DFT results

When monoclinic intermetallic Ba3Ag4In7 (C2/m) is calculated with r²SCAN, the n(Ba 5p) per atom summed over filled states is 6.0, the centre of gravity of the occupied Ba 5p states with respect to the Fermi energy is -13.85 eV, the n(Ag 4d) per atom summed over filled states is 9.8, the centre of gravity of the occupied Ag 4d states with respect to the Fermi energy is -5.04 eV, the n(In 5s) per atom summed over filled states is 1.4 and the centre of gravity of the occupied In 5s states with respect to the Fermi energy is -5.30 eV.

We ran r²SCAN on tetragonal SrLaPd5Ge2 (strontium lanthanum palladium germanide) (P4/mmm) and found that its n(Ge 4s) per atom summed over filled states is 1.3, its centre of gravity of the occupied Ge 4s states with respect to the Fermi energy is -9.22 eV, its n(Ge 4p) per atom summed over filled states is 2.9 and its centre of gravity of the occupied Ge 4p states with respect to the Fermi energy is -3.25 eV.